thiophene adsorbed on α-cristobalite SiO2(101) with 4.9 single silanols per nm², undissociated, 0.61 molecules/nm²; RPBE-D3//r²SCAN+rVV10 (remark: the same calculation in r2SCAN+rVV10 missed its lab check); adsorption energy (negative if bound) -0.49 eV
SiMeCl3 adsorbed on bare α-Al2O3(0001), undissociated, 0.73 molecules/nm²; RPBE-D3//r²SCAN+rVV10 (remark: not checked against measurements; at best metastable, as a reacted form is lower in r2SCAN+rVV10); adsorption energy (negative if bound) -0.86 eV
Ti(OiPr)4 adsorbed on β-Si3N4(0001) with 6.0 OH and 6.0 NH per nm², coverage 0.67 per nm², intact; RPBE-D3//r²SCAN+rVV10 (remark: not checked against measurements; the surface is metastable, as it has a lower form); adsorption energy (negative if bound) -1.19 eV
Si(nPr)Cl3 adsorbed on Si(100)-(2×1), with one H on each dimer atom, undissociated, 0.85 molecules/nm²; ωB97M-V//r²SCAN+rVV10 (remark: not checked against measurements); adsorption energy (negative if bound) -0.51 eV
CF2 adsorbed on bare β-Ga2O3(010), coverage 0.73 per nm², intact; r²SCAN+rVV10 (remark: not checked against measurements; the surface is metastable, as it has a lower form; at best metastable, as a reacted form is lower in r2SCAN+rVV10; a bond of the surface opens); adsorption energy (negative if bound) -2.67 eV
MoO2 on the (321) surface of molybdenum precovered with 16.2 silicon atoms per nm², surface cell area 1.11 nm²; r²SCAN+rVV10//rev-vdW-DF2 (remark: the same calculation in rev-vdW-DF2 missed its lab check on clean surfaces; the surface itself rearranges); adsorption energy E_ads (negative = bound) -6.52 eV; weakening of adsorption relative to the clean surface (positive if weaker) 1.51 eV
CH3C(CH2)CH3 on N-terminated ε-TaN(10-11); optB88-vdW//rev-vdW-DF2 (remark: the same calculation in rev-vdW-DF2 missed its lab check); adsorption energy E_ads (negative = bound) -1.90 eV; formation energy (reference species: CH4(g), H2(g)) 1.37 eV
cyclo[CH(SiI3)CHCHCHCH](ads) on Mo3Si(110), Si-terminated; r²SCAN+rVV10//rev-vdW-DF2 (remark: the same calculation in rev-vdW-DF2 missed its lab check); adsorption energy E_ads (negative = bound) -2.31 eV; ΔE_form (ref. HI(g), SiH4(g), CH4(g), H2(g)) 2.18 eV
H2 adsorbate on a free graphene layer, undissociated, 0.77 molecules/nm²; rev-vdW-DF2//r²SCAN+rVV10; adsorption energy (negative if bound) -0.05 eV
OH adsorbed on hydroxylated monoclinic HfO2(-111), with 2.3 terminal OH, 2.3 bridging OH and 2.3 H2O per nm², undissociated, 0.76 molecules/nm²; RPBE-D3//r²SCAN+rVV10 (remark: not checked against measurements); adsorption energy (negative if bound) -1.25 eV
atomic Br adsorbed on N/Ti-terminated TiN(100); RPBE//rev-vdW-DF2 (remark: the same calculation in rev-vdW-DF2 missed its lab check); adsorption energy E_ads (negative = bound) -3.10 eV; formation energy (reference species: HBr(g), H2(g)) -1.51 eV
SiClF3 adsorbed on Ni/Si-terminated NiSi(111); RPBE//rev-vdW-DF2 (remark: the same calculation in rev-vdW-DF2 missed its lab check); adsorption energy E_ads (negative = bound) 0.14 eV; ΔE_form (ref. HF(g), SiH4(g), HCl(g), H2(g)) -4.02 eV
H2 on the (0001) surface of ruthenium precovered with 6.9 chlorine atoms per nm², surface cell area 1.02 nm²; rev-vdW-DF2 (remark: this method missed its lab check on clean surfaces); adsorption energy E_ads (negative = bound) -0.06 eV
Ti(OMe)4 adsorbed on Ir(111), with a quarter layer of O in fcc hollows (2×2), undissociated, 0.98 molecules/nm²; rev-vdW-DF2 (remark: not checked against measurements; counts from the monomer, though the vapour can be largely dimers; a bond of the surface opens); adsorption energy (negative if bound) -2.14 eV
SF6/anatase-TiO2(101), clean surface, undissociated, 0.86 molecules/nm²; ωB97M-V//r²SCAN+rVV10 (remark: not checked against measurements); adsorption energy (negative if bound) -0.35 eV
acetylacetone (enol) adsorbed on 4H-SiC(0001), with one H on each top Si atom, undissociated, 1.02 molecules/nm²; rev-vdW-DF2//r²SCAN+rVV10 (remark: not checked against measurements); adsorption energy (negative if bound) -0.39 eV